compound  symmetry  case  theory  remark  result
reaction Al(acac)Cl* → Al(acac)* + Cl* on Al-terminated NiAl(100)  -  acac: acetylacetonate  harmonic transition-state theory on optB88-vdW//rev-vdW-DF2  the same calculation in rev-vdW-DF2 missed its lab check on barriers; an earlier saddle may be higher  lg(k_fwd/s⁻¹) at 200 °C 5.6; lg(k_fwd/s⁻¹) at 300 °C 6.9; lg(k_fwd/s⁻¹) at 400 °C 7.8; log10 of the backward rate constant in site⁻¹ s⁻¹ at 300 °C and unit coverages 11.5
c-BN  -  Sc_B center, charge 0  r2SCAN meta-GGA  -  average net Bader charge of 4 nitrogen atoms at a distance of 1.9 Å from the defect centre -2.11 e; average net Bader charge of 11 boron atoms at a distance of 2.6 Å from the defect centre 2.19 e; average net Bader charge of 4 nitrogen atoms at a distance of 3.0 Å from the defect centre -2.19 e; net Bader charge of one boron atom located 5.1 Å from the centre of the defect 2.20 e
surface reaction RuH(PF3)3_ads → RuH(PF3)2_ads + PF3_ads at the Al/Ru-terminated (110) surface of RuAl  -  -  r2SCAN+rVV10//rev-vdW-DF2  the same calculation in rev-vdW-DF2 missed its lab check; an earlier saddle may be higher; the slab's lower magnetic state isn't used  transition-state energy relative to the adsorbed reactant 0.29 eV
(CH3)3CNH2(ads) → CH3C(CH2)(CH3)NH2(ads) + H(ads) on acetylacetonate-covered Ru(0001) (2.5 ligands/nm²)  -  1.59 nm² cell, acac: acetylacetonate  harmonic transition-state theory on r2SCAN+rVV10//rev-vdW-DF2  the same calculation in rev-vdW-DF2 missed its lab check on clean surfaces' barriers; any barrier to entering the layer is left out; may be too fast, as any rise to the separated fragments isn't counted  log10 of the probability of reaction per impinging gas molecule at 300 °C, provided the layer does not block it -0.6
amorphous ternary oxide containing indium and gallium in a mole ratio of 2 to 1  -  In atom (bonded to 7 O; to 6 O without the defect; 3.25 Å from the defect) at interstitial H (charge -1; as a hydroxyl; nearest metals Ga at 2.6 Å, In at 2.7 Å, In at 2.7 Å, In at 2.8 Å and Ga at 3.0 Å)  r2SCAN meta-GGA  such values missed their lab check, which had only other elements; a learned potential made the glass; it may ionize in a larger cell; metals trap two of the electrons, and in HSE06 such forms are almost never as stable as charge +1  quadrupole coupling constant C_Q of ¹¹⁵In -222 MHz; electric field gradient asymmetry parameter 0.46
AlCpI2 adsorbed on Al/Cu-terminated η2-CuAl(001) (axes b < c < a)  -  -  detailed balance with unit sticking on optB88-vdW//rev-vdW-DF2  the same calculation in rev-vdW-DF2 missed its lab check on binding energies; an adsorbate's ring lies on the surface, and has nearly left its metal  lg(k_des/s⁻¹) at T = 200 °C -11.0; lg(k_des/s⁻¹) at T = 300 °C -5.7; lg(k_des/s⁻¹) at T = 400 °C -2.1
alpha-Al2O3  -  Zr_Al–Si_Al complex, charge +1, spin 1/2, about C1 symmetry, nucleus: Zr with 6 O at 1.99 to 2.19 Å, part of the defect and with the most spin  PBEsol on HSE06 geometries  hardly checked against measurements for such a metal; this charge is never the stable one; much of the isotropic part may be the PAW potential's error; the isotropic part is numerically unsure by about 3 MHz; the orbital term is left out, and may be large; the isotropic part lacks core polarization  a_iso(⁹¹Zr) 100 MHz
zinc-blende CdTe  F-43m  As on Te's site next to P on Te's site, charge +2  r2SCAN meta-GGA  -  net Bader charge of one tellurium atom located 4.4 Å from the centre of the defect -0.58 e; net Bader charge of one cadmium atom located 4.8 Å from the centre of the defect 0.58 e; net Bader charge of one tellurium atom located 5.0 Å from the centre of the defect -0.60 e; net Bader charge of one tellurium atom located 5.3 Å from the centre of the defect -0.56 e; average net Bader charge of 2 tellurium atoms at a distance of 5.7 Å from the defect centre -0.59 e; net Bader charge of one cadmium atom located 5.7 Å from the centre of the defect 0.56 e
β-phase Ga2O3 (010) facet with a hydroxyl layer of 5.8 terminally bound and 5.8 bridge-bonded OH per nm²  -  C atom (in C4H12N2Sn; bonded to 3 H and N; one of 4 alike) of the adsorbed product of the step O-H* + O-Sn(NMe2)3* → (O)2Sn(NMe2)2* + HNMe2 (earlier: Sn(NMe2)4 binds at O-H and loses NMe2 as HNMe2), coverage 0.73 per nm²  PBEsol ΔSCF on r2SCAN+rVV10 geometries  its lab check passed, but had no case like this; the product may have lower forms  C 1s binding energy (referenced to the vacuum level of the adsorbate-free surface, calibrated to one measured line) 289.88 eV
4H-SiC  -  O_C–Be_Si complex, in its lowest form at each charge  r2SCAN meta-GGA  not checked against measurements  Ω_rel at q = 0 -2.7 Å^3; slope of the defect formation energy versus biaxial strain in the (001) plane (tensile positive) for charge state 0 38 meV/%; dE_f/dε for uniaxial stress ∥ [100] (ε > 0 in tension, q = 0, min. over orientations) -7 meV/%; strain sensitivity of the defect formation energy under [100] uniaxial tensile stress, signed maximum over orientations (q = 0) 60 meV/%
wurtzite Al0.67Sc0.33N(0001) capacitor with short-circuited Mo(110) electrodes  -  8 cation planes thick, ordered alloy with zigzag chains of the rarer cation, bcc Mo strained to fit the film, single domain, with 1/3 O added for each outermost cation at its top interface, polarized away from the top interface, planes counted from the interface that the polarization points away from  r2SCAN+rVV10  not checked against measurements; an interface reacted  out-of-plane polar cation–anion displacement in cation layer 7 0.50 Å; out-of-plane polar cation–anion displacement in cation layer 8 0.53 Å
amorphous ternary oxide containing indium and gallium in a mole ratio of 1 to 2  -  O atom (neighbours Ga at 1.80 Å (which has 4 O), Ga at 1.83 Å (4 O), In at 2.22 Å (4 O); 3.0 Å from the defect) at an O vacancy (charge 0; the missing O was bonded to 1 In and 3 Ga; nearest metals In at 1.8 Å, Ga at 1.9 Å, Ga at 2.3 Å, Ga at 2.3 Å and Ga at 3.2 Å)  r2SCAN with a full core hole  such values missed their lab check; a learned potential made the glass  O K-edge absorption onset shift relative to the same atom without the defect -0.56 eV; O K-edge XANES centroid shift (same atom, with defect minus without) 0.24 eV
MgCl2 in its bulk form  R-3m  etch reaction MgCl2(s) + 2 CH3COOH(g) → Mg(CH3COO)2(g) + 2 HCl(g)  RPBE//r2SCAN+rVV10  only r2SCAN+rVV10 has a lab check's verdict  overall reaction energy per removed atom 1.23 eV
Cl substituting for Si at the coincidence interface of B20 CoSi(001) with TiN(001)  -  substituting for Si 1.1 Å from the interface plane, one solute atom per 0.77 nm², matched at 4:9 surface cells, rotated by 0°, TiN strained by -2.4% and -2.4%  r2SCAN meta-GGA  not checked against measurements; an idealized interface, with no sites tried inside the TiN; r2SCAN probably overstates its magnetism; the host has moments that may be an artifact; the interface was relaxed in a higher electronic state  E_seg relative to a substitutional site in bulk CoSi (negative if bound) -2.72 eV
amorphous SiBCN with 8 at.% H (Si28B24N54C8H10 model)  -  reaction B-N + CH3OH → B-OCH3 + H-N of one molecule with one B-N bond, at one 1.45 Å bond picked for a low transition state, with the attacked B bonded to 3 N, and the leaving N to 1 H and 2 B at angles of 104° and 118° to the bond  r2SCAN+rVV10  not checked against measurements; the glass is a bond-switching model; this glass's gap and easiest reactions may be those of defects  pre-reactive complex energy relative to the separated reactants (free molecule and empty glass) -0.79 eV
zinc-blende GaP  #216  Si_Ga–O_P complex, charge +1, spin 1/2, about Cs symmetry, nucleus: Ga with 3 P at 2.33 to 2.36 Å, with the most spin, mean of 2 alike  DD-PBE0 on HSE06 geometries  this charge is never the stable one  site spin magnetisation (Voronoi-cell integration) 0.227 electrons
Si0.5Ge0.5(100) (2×1) reconstruction with one Cl on each atom of the dimers  -  etch step Cl(g) → Cl (on the site's own Si), with the surface's Ge-Si parted (the first reaction of Cl• near the Si-Si back bond of (*Ge)(*Si)SiCl2; once the site has reacted with 1 Cl2), 1.22 nm² cell  r2SCAN+rVV10  this method missed its lab check on barriers; another bond may react more easily; includes the strain of a crowded layer; one random arrangement of the alloy; semilocal DFT tends to lower or remove radicals' barriers; the etchant has already bound at the start; the saddle may be that of another motion; without the halogen atom's spin-orbit coupling  transition-state energy relative to the separated reactants -1.00 eV
β-Si3N4(0001) with NH2 and NH coverages of 6.0 and 6.0 nm⁻²  -  band of the twist of NH2 bonded to Hf and Si (mixed with the wag of NH2 bonded to Hf and Si; the higher in wavenumber of 2 such; one mode per cell) at the reacting site after the step N-HfCl(NH2)2* + NH3 → N-Hf(NH2)3* + HCl (earlier: HfCl4 binds at N-H and loses Cl as HCl, then NH3 replaces the grafted group's Cl with NH2, releasing HCl (twice)), 1.5 nm² cell  r2SCAN+rVV10  not checked against measurements; the product may have lower forms  infrared intensity per cell for polarization perpendicular to the surface 19 km/mol
amorphous SiO2 with 4.1 OH per nm²  -  surface O atom (bonded to Si, and to Si of the adsorbate; 0.3 Å below the adsorbate-free surface's top heavy atom; one of 2 alike) beside the adsorbed product of the step O-H* + O-SiH2Me* → (O)2SiHMe* + H2 (earlier: SiH3Me binds at O-H and loses H as H2), coverage 0.69 per nm²  r2SCAN+rVV10  one small patch, and a learned potential made the glass; the surface is metastable, as it has a lower form; the product may have lower forms  O–Si bond length 1.62 Å; surface–adsorbate O–Si bond length 1.64 Å
2H-MoSe2  -  Sr_Mo center  HSE06 hybrid DFT  not converged with the cell's size  zero-phonon energy for hole capture at a centre of charge -2 0.99 eV; Franck-Condon shift dFC for capture of a hole by a center of charge -2 0.02 eV; PL peak position for radiative hole capture by the -2 charge state 0.97 eV; full width at half maximum of the emission band at 300 K for hole capture at charge -2 0.08 eV
gas-phase ligand exchange Ti(N(CH3)2)2Cl2 + Si2H6 → TiH(N(CH3)2)2Cl + SiH3SiH2Cl  -  -  PW6B95-D3(BJ)//ωB97X-D3(BJ)  not checked against measurements  enthalpy change of the reaction at 298 K 108.6 kJ/mol
amorphous ternary oxide containing indium and zinc in a mole ratio of 2 to 1  -  O atom (bonded to 2 In and 2 Zn; 3.50 Å from the defect) at an O vacancy (charge +2; the missing O was bonded to 2 In and 1 Zn; nearest metals In at 2.4 Å, Zn at 2.6 Å, In at 2.8 Å, In at 3.0 Å and In at 3.1 Å)  r2SCAN meta-GGA  not checked against measurements; a learned potential made the glass; without the cell's charged background, about 0.2 eV higher per unit of positive charge; with the core hole its sign may differ  ΔEB(O 1s, initial state) with respect to the pristine-film O average -0.15 eV; ΔEB(O 1s, initial state) with respect to the same site in the defect-free cell 0.21 eV
HfO2  Pca21  N on O's site next to Sc on Hf's site, charge +1, spin 1/2, on the O site with 3 Hf at a mean 2.10 Å, about C1 symmetry, nucleus: Hf with 7 O at 2.05 to 2.41 Å, 3.22 Å from the atom with the most spin  r2SCAN on HSE06 geometries  the electron may be partly the host's own  site spin magnetisation (Voronoi-cell integration) 0.009 electrons
CH2OH adsorbed on Ir(111) precovered with 1.9 (EtCp) per nm²  -  1.61 nm² cell  RPBE//rev-vdW-DF2  the same calculation in rev-vdW-DF2 missed its lab check on clean surfaces; the clean surface's cell may differ in width  change in adsorbate binding energy from the clean surface (positive = weakened, negative = strengthened) 0.08 eV